monoclinic Ta₂W₃S₁₀ (No. 8), free-standing 2D crystal, 2 layers / HSE06+D3(BJ) / work function Φ 6.0 eV
Heusler TiPd2Al (Fm-3m), (110) surface, 15.3 Å film / r²SCAN+SOC / work function Φ 4.3 eV
La3In2Ge, (10-10) film, about 9 Å thick (on the ordered crystal's own axes), with Mg for the outermost In / DFT-PBEsol / work function Φ 3.2 eV
orthorhombic HfPt₃Pd₄(010) surface (No. 71), 8.0 Å film / rev-vdW-DF2 / work function Φ 5.1 eV
hexagonal Nb₄NiInC₂(11-20) surface (No. 187), 4.7 Å film / BLYP / work function Φ 3.3 eV
Mn3P (Cmcm), (001) surface, 8.6 Å film / DFT (LDA) (remark: not the ground state; doubtful) / work function Φ 4.3 eV
CrP₂, slab model of the (100) surface, about 7 Å thick / hybrid DFT (HSE06) / work function Φ 4.6 eV
orthorhombic Ta₅Pd(010) surface (No. 65), 20.2 Å film / DFT-PBEsol / work function Φ 4.8 eV